| formula | space group | case | theory | remark | strain energy [meV per atom] | average in-plane stress (tensile positive) [GPa] |
|---|---|---|---|---|---|---|
| intermetallic Pt2Cu3Al5 | #123 | biaxially strained by +0.75% in the (001) plane | EAM (force field) | doubtful: it relaxed to a cell whose proportions differ from the given one's by over 8% | 0.586 | 0.846 |